Crystal	Space group	System	Functional	Remark	Result
monoclinic HfO2	P21/c	La on Hf's site next to interstitial Li, charge +1, spin 1/2, about C1 symmetry, nucleus: Hf with 7 O at 2.03 to 2.73 Å and 1 Li at 2.58 Å, 2.73 Å from the atom with the most spin	DD-PBE0 on HSE06 geometries	-	local spin population from Voronoi analysis -0.011 electrons
hexagonal La2O3	P-3m1	Ge on La's site next to Si on La's site, charge +1, spin 1/2, about C1 symmetry, nucleus: O with 1 Si at 1.67 Å and 2 La at 2.42 to 2.43 Å, 2.77 Å from the atom with the most spin	r2SCAN on HSE06 geometries	this charge is never the stable one; in a test radical the isotropic part was over 25% off the all-electron value	¹⁷O Fermi contact term -41.1 MHz; anisotropic ¹⁷O hyperfine coupling constant b (A∥ = a + 2b) -6.58 MHz
cubic SiC (3C, F-43m) with 6.25% of the silicon atoms replaced by titanium (3.0×10²¹ cm⁻³)	-	neutral dopants arranged periodically, fixed undoped r2SCAN cell, without spin-orbit interaction	HSE06 on r2SCAN geometries	not checked against measurements	lowest Ti d-level centroid in the CB, E − E_VBM 3.30 eV; lower edge of the lowest Ti d band in the conduction band relative to the VBM 3.22 eV; maximum energy of the lowest Ti d-derived band within the conduction band above E_VBM 3.36 eV; filling fraction of the lowest-lying Ti d state in the conduction band 0.0 %; share on Ti of the lowest Ti d level in the conduction band 37 %
W₂C	P3̄1m	diffusion of interstitial In	RPBE on r2SCAN geometries	not checked against measurements	migration barrier within the (001) plane 0.90 eV; 3D migration barrier 2.32 eV; solution energy at the highest saddle point, relative to bulk In 8.91 eV
SiHCl₃(ad) → SiCl₃(ad) + H(ad) on Ni-terminated δ-Ni₂Si(100) (axis lengths b < a < c) with Ni precoverage 22.9 nm⁻²	-	1.05 nm² of surface per periodic cell	rev-vdW-DF2	this method missed its lab check on clean surfaces' barriers; an adsorbed state may be short-lived; it may split as it lands; the saddle is mainly another motion than the bond's breaking	forward barrier Ea,fwd, referenced to the adsorbed reactant 0.02 eV
amorphous oxide of Ga and Zn in the atomic ratio 1:1	-	Ga atom (bonded to 4 O; 3.65 Å from the defect) at an O vacancy holding two H (charge 0; as two H on metals; the missing O was bonded to 2 Ga and 1 Zn; nearest metals Ga at 1.7 Å, Ga at 2.9 Å, Ga at 3.1 Å, Zn at 3.6 Å and Ga at 3.7 Å)	LAK on r2SCAN geometries	such values missed their lab check; a learned potential made the glass; includes a lasting rearrangement of the glass	⁷¹Ga quadrupolar coupling constant C_Q -14.3 MHz
Al₂Cu	I4/mcm	randomly distributed substitutional Ge on Al sites, Al-site fraction 4%, overall site fraction 2.9/100	LDA on PBEsol geometries	-	Fermi-level DOS per atom 0.32 states/(eV atom)
amorphous In-Ga-Zn oxide (In:Ga:Zn = 10:1:1)	-	O atom (neighbours Zn at 1.99 Å (which has 4 O), In at 2.10 Å (6 O), In at 2.11 Å (6 O), In at 2.21 Å (4 O); 2.76 Å from the defect) at an O vacancy holding one H (charge -1; as H on metal; the missing O was bonded to 4 In; nearest metals In at 2.0 Å, In at 2.0 Å, In at 2.5 Å, In at 2.5 Å and Zn at 3.4 Å)	LAK on r2SCAN geometries	such values missed their lab check; a learned potential made the glass; it may ionize in a larger cell; metals trap two of the electrons, and in HSE06 such forms are almost never as stable as charge +1	¹⁷O quadrupolar coupling constant C_Q 1.53 MHz; η (EFG) 0.49
the reaction HF* → F* + H* on Si-terminated IrSi(011) (axes b < a < c) precovered with 10.2 F per nm²	-	1.57 nm² cell	RPBE//rev-vdW-DF2	the surface itself rearranges; the layer rearranges into a lower form than its reference; an adsorbed state may be short-lived; the layer has a lower arrangement that the search missed; counts from the reactant's rearranged layer; the search may have missed a lower arrangement of the layer; may include a further rebuilding of the surface	forward barrier Ea,fwd, referenced to the adsorbed reactant 0.97 eV
amorphous oxide of Ga and Zn in the atomic ratio 5:1	-	O atom (bonded to 3 Ga; 1.68 Å from the defect) at interstitial H (charge +1; as a hydroxyl; nearest metals Ga at 2.3 Å, Ga at 2.4 Å, Ga at 2.7 Å, Ga at 2.9 Å and Ga at 3.0 Å)	HSE06 on r2SCAN geometries	such values missed their lab check; a learned potential made the glass	¹⁷O quadrupolar coupling constant C_Q 3.93 MHz
fourth intermediate in the aqueous cleavage of the Si-N bond of Si(NHSiH3)(NH2)2-NH2 (a cluster model of silicon nitride) by acid hydrolysis with H3O⁺	-	3 further explicit waters, etchant at 1 mol/L, associative path; at this point: adduct	ωB97M-V/SMD//B3LYP-D4	-	Si-N Wiberg bond order (bond to the leaving group) 0.43; net atomic charge of the silicon centre from intrinsic atomic orbitals 1.74 e; IAO charge q(N) of the leaving atom -0.76 e; Wiberg index of the Si–O bond just formed 0.74
CH₂CCHC(CH₂)OH* → CH₂CCHC(CH₂)O* + H* on the Ni/Si-terminated NiSi(010) surface (lattice parameters b < a < c)	-	-	rev-vdW-DF2	this method missed its lab check	forward barrier Ea,fwd, referenced to the adsorbed reactant 0.55 eV; transition-state energy relative to the gas-phase reactant -2.89 eV
wurtzite AlN	P63mc	Ge on Al's site next to interstitial N, charge -1, spin 1/2, about Cs symmetry	HSE	this charge is never the stable one	total spin population on the Al atoms 0.17 electrons; total spin population on the Ge atoms 0.32 electrons; total spin population on the N atoms 0.52 electrons
the aqueous cleavage of the Ti-O bond of Ti(OH)3-OTi(OH)3 (a cluster model of TiO2) by HF	-	6 further explicit waters, etchant at 1 mol/L, a path on which the metal first binds the new group	LC-ωPBE-D3(BJ)/SMD//B3LYP-D4	this method missed its lab check; the metal has fewer neighbors than in many solids, so may react far more easily than its film; the metal may hold too few waters; ωB97M-V's barriers on metals are below measured ones; forms with a further bridge, which can be much lower, were left out	maximum Gibbs energy rise from the reactants or any minimum to a later transition state at 25 °C 29.6 kJ mol⁻¹; log₁₀(k_TST/s⁻¹) per bond (25 °C, [etchant] = 1 M) 7.6
single S atom on freestanding graphene with a pore formed by removing one C₆ ring and replacing the 6 edge atoms with N	-	-	RPBE-D3(0) on r2SCAN+rVV10 geometries	barely checked against measurements	deepest-site energy with respect to the adsorbed atom on the undefected layer -0.96 eV
amorphous Hf₂Si₂O₅N₂ network	-	one H2 molecule, most stable location in one simulation box, center-to-nearest-atom distance in undisturbed glass: 2.5 Å, shortest contact: H···O 2.47 Å	r2SCAN+rVV10	not checked against measurements; a learned potential made the glass	energy of solution from the gas phase (negative if energetically favourable) 0.02 eV; zero-point vibrational energy (ZPVE) correction to the solution energy 0.12 eV
intermediate in the aqueous cleavage of the Si-Ge bond of Si(OH)-Ge at a corner of a ten-atom cage cut from silicon and capped with H, as on a (111) face, with Si elsewhere (a cluster model of SiGe) by water	-	3 further explicit waters, in pure water, direct path with no adduct; at this point: with the bond broken and a new group on the center	ωB97M-V/SMD//B3LYP-D4	-	Si-Ge Wiberg bond order (bond to the leaving group) 0.20; net atomic charge of the silicon centre from intrinsic atomic orbitals 1.00 e; IAO charge q(Ge) of the leaving atom -0.37 e
w-AlN with 25% of the cation sites occupied by Mg and 25% by Hf (dopants filling adjacent c-planes in sequence)	-	stress: 0, cell: Al₂₄Mg₁₂Hf₁₂N₄₈, polarization switching: homogeneous, path: via layered hexagonal	DFT-LDA	the same calculation in r2SCAN+rVV10 missed its lab check; real films switch at far lower fields	ideal coercive field from the steepest point of the switching energy profile, forward 9.2 MV/cm; intrinsic coercive field from the maximum slope of the switching path, backward 9.2 MV/cm
wurtzite GaN	P63mc	Fe on Ga's site next to Ge on Ga's site, charge 0, spin 2, about C1 symmetry, nucleus: Ge with 4 N at 1.83 to 1.89 Å, part of the defect, 3.22 Å from the atom with the most spin	r2SCAN on HSE06 geometries	-	⁷³Ge quadrupolar coupling constant 17.8 MHz; local spin population from Voronoi analysis 0.003 electrons
Si2H6 adsorbed on Si-terminated tetragonal WSi2(112) precovered with 14.5 F per nm²	-	1.24 nm² cell	rev-vdW-DF2	the surface itself rearranges; the layer rearranges into a lower form than its reference; the layer has a lower arrangement that the search missed; may include a further rebuilding of the surface	d_max(Si-H) within the adsorbate 1.50 Å; length of the Si–Si bond in the adsorbed state 2.35 Å
gaseous In(OiPr)2	-	name: diisopropoxoindium	binary-encounter-Bethe (BEB) theory on G0W0 levels//ωB97X-D3(BJ)	not checked against measurements	total electron ionization cross section at 50 eV 24.1 Å²; total electron ionization cross section at 70 eV 25.8 Å²; total electron ionization cross section at 100 eV 25.4 Å²; total electron ionization cross section at 200 eV 20.6 Å²; total electron ionization cross section at 500 eV 12.4 Å²; total electron ionization cross section at 1000 eV 7.60 Å²
ZrHfO₄	Pc	vacancy-Ga pair (V_O–Ga_Hf), 2Hf+1Zr-coordinated O site (mean 2.11 Å), net spin polarization 1 μB in the 0 charge state and 0 μB in the -1 charge state	HISS	one charge is never the lowest (negative U); such values missed their lab check	energy released on relaxing charge state 0 from the equilibrium geometry of charge state -1 to its own 1.86 eV; energy released on relaxing charge state -1 from the equilibrium geometry of charge state 0 to its own 1.70 eV
bare (100) face of TiN	-	Ti atom (bonded to 4 F, and to N of the surface) of intact adsorbed TiF4, surface coverage 0.86 nm⁻²	RPBE ΔSCF on r2SCAN+rVV10 geometries	its lab check passed, but had no case like this; its calibration, in a metal, may not carry over; less sure for a transition metal in a compound	Ti 2p3/2 BE (vs. EF, one-point calibration to experiment) 455.41 eV
Ir(111) covered by a quarter monolayer of fcc-hollow O in a (2×2) structure	-	band of the bend of CH bonded to two C and Ir (mixed with the C-C stretch of CH bonded to two C and Ir; the highest in wavenumber of 6 such; one mode per cell) at the reacting site after the step RuCp2 → Ru(C5H5)* + C5H5*, cell covering 1.0 square nanometres	GGA-PBEsol	such values missed their lab check in r2SCAN+rVV10; the product may have lower forms	harmonic wavenumber 1334 1/cm
rhombohedral perovskite AlLaO₃	-	vacancy-vacancy pair (V_O–V_O), charge +2, atom: Al with 5 O at 1.80 to 1.87 Å, 2.0 Å from the defect	PBEsol ΔSCF on r2SCAN geometries	such values missed their lab check, which had only other elements	Al 2p binding energy shift with respect to the pristine bulk 0.10 eV
α-quartz SiO₂(101̄0) with 7.6 vicinal silanols per nm²	-	gain peak (mostly the antisymmetric C-H stretch of CH3 bonded to Si) in the infrared difference spectrum (after less before, reacting groups only, field normal to the surface, 20 cm-1 line width) of the step O-H* + SiMe3(NMe2) → O-SiMe3* + HNMe2, cell covering 1.3 square nanometres	r2SCAN+rVV10	such values missed their lab check in r2SCAN+rVV10; the product may have lower forms	harmonic wavenumber 3100 1/cm
Pca21 HfO₂ with N replacing 1.56% of the anions and H replacing 1.56% of the anions	-	homogeneous switching via polar/spacer layer exchange, stress-free Hf₃₂O₆₂NH cell	DFT-LDA	not checked against measurements	end-point energy difference of the switching path (final minus initial) at fixed dopant arrangement 18.2 meV per formula unit; half the switched polarization along c 56.6 μC/cm2
Si–N bond cleavage in Si(CH₃)(NH₂)₂-NHSiH₃ (a cluster model of SiCN) by aqueous F⁻ in the presence of NH₄⁺	-	3 additional explicit water molecules, 1 M preassociated etchant, associative pathway	ωB97M-V/C-PCM//B3LYP-D4	this method missed its lab check; in ωB97M-V/SMD it lies below a neighboring minimum, so is no barrier from that side	ΔG‡ of TS2 (2 H transfers) measured from the separated reactants at 25 °C 56.0 kJ mol⁻¹
SnF₄(001) surface	-	reaction Sn(C2H5)3* + F* → Sn vacancy + SnF(C2H5)3(g) at a top Sn atom (originally bonded to 6 F), simulation cell with a 1.65 nm² cross-section parallel to the surface	r2SCAN+rVV10	not checked against measurements; a state may be metastable	ΔE_des of the etch product 2.71 eV
amorphous oxide of In and Zn in the atomic ratio 5:1	-	In atom (bonded to 6 O; 3.64 Å from the defect) at an O vacancy holding one H (charge -1; as H on metal; the missing O was bonded to 3 In; nearest metals In at 1.7 Å, In at 1.9 Å, In at 2.3 Å, Zn at 3.0 Å and In at 3.8 Å)	r²SCAN	such values missed their lab check, which had only other elements; a learned potential made the glass; it may ionize in a larger cell; metals trap two of the electrons, and in HSE06 such forms are almost never as stable as charge +1	quadrupole coupling constant C_Q of ¹¹⁵In 125 MHz; η (EFG) 0.78
protonolysis reaction SiBr₂(NH₂)₂(g) + NH₃(g) → SiBr(NH₂)₃(g) + HBr(g)	-	-	ωB97X-D3(BJ)	-	Si–Br bond distance (reacting bond, first reactant) 2.22 Å; BO_Mayer(Si–Br) of the reacting bond in reactant 1 1.13; Si partial charge in the first reactant (Hirshfeld scheme) 0.38 e; r(H-N) for the reacting bond of reactant 2 1.01 Å; MBO of the reacting H–N bond in reactant 2 1.00
interstitial O in amorphous In-Ga-Zn oxide (In:Ga:Zn = 5:1:6)	-	-	HSE06 (relaxed in HSE06)	a learned potential made the glass; not checked against measurements; it may sooner change its charge at most sites; a lower hop is often missed	standard deviation over sites of the lowest single-hop barrier (charge 0, the O-O bond passes to another pair of O) 0.34 eV